compound, space group, case, theory, result
tetragonal MgCaSb, No. 139, "hafnium at the calcium position, 1/18 substitution", r2SCAN, N(E) within ~0.4 eV of E_F 0.211 states/eV per atom
trigonal Zn2Cu2Sr3As4, No. 164, "mercury at the copper position, 1/6 substitution", SOGGA, N(E) within ~0.4 eV of E_F 0.179 states/eV per atom
tetragonal Zr5Te4, No. 87, "phosphorus at the tellurium position, 1/12 substitution", HISS, N(E) within ~0.4 eV of E_F 0.536 states/eV per atom
orthorhombic GaZr3O, No. 63, -, HSE06, N(E) within ~0.4 eV of E_F 0.407 states/eV per atom
orthorhombic CoHfSi, No. 62, "neutral cobalt self-interstitial, calculated in a cell of 24 atoms", HSE06, N(E) within ~0.4 eV of E_F 0.382 states/eV per atom
cubic FeCo2Si, No. 225, "rhodium at the cobalt position, 1/16 substitution", PBEsol, N(E) within ~0.4 eV of E_F 1.081 states/eV per atom; spin polarisation near the Fermi level -66.16 %; total spin magnetic moment of the cell 41.69 μ_B; largest on-site spin moment 2.726 μ_B
tetragonal Ni6SiSb, No. 123, "bismuth at the antimony position, 1/4 substitution", r2SCAN, N(E) within ~0.4 eV of E_F 0.641 states/eV per atom
tetragonal Co2FeS4, No. 141, "copper at the iron position, 1/4 substitution", r2SCAN, N(E) within ~0.4 eV of E_F 0.620 states/eV per atom
Ba4CoNi3Ga8, Cm, -, r2SCAN, N(E) within ~0.4 eV of E_F 0.607 states/eV per atom; enthalpy of mixing ΔH_mix from the Cmcm end members BaNiGa2 and BaCoGa2 -0.718 meV/atom
Sc2TeSe, P63/mmc, "(11-20) surface, 7.8 Å film", r2SCAN, N(E) within ~0.4 eV of E_F 0.778 states/eV per atom
hexagonal NbSe2 (niobium diselenide), No. 187, "titanium at the niobium position (site 3 of 3), 1/12 substitution", SOGGA, N(E) within ~0.4 eV of E_F 0.731 states/eV per atom; spin polarisation near the Fermi level 1.96 %; largest on-site spin moment 0.319 μ_B
hexagonal FeNbB4, No. 191, "ruthenium at the iron position, 1/4 substitution", HSE06, N(E) within ~0.4 eV of E_F 0.224 states/eV per atom
orthorhombic Cu2Fe2La3Si4, No. 71, "neutral boron interstitial defect, calculated in a cell of 33 atoms", r2SCAN+rVV10, N(E) within ~0.4 eV of E_F 0.582 states/eV per atom
tetragonal Co4Y2Si3P, No. 99, "nickel at the cobalt position (next to 4 Si), 1/16 substitution", r2SCAN, N(E) within ~0.4 eV of E_F 0.503 states/eV per atom; spin polarisation near the Fermi level 18.46 %; largest on-site spin moment 0.734 μ_B
orthorhombic Al4Ag2MoNb, No. 25, "gold at the silver position (next to 2 Ag, 6 Al, 2 Mo and 2 Nb), 1/8 substitution", optPBE-vdW, N(E) within ~0.4 eV of E_F 0.661 states/eV per atom
trigonal Al3NiCoRh, No. 156, -, LDA, N(E) within ~0.4 eV of E_F 0.575 states/eV per atom; largest on-site spin moment 0.000 μ_B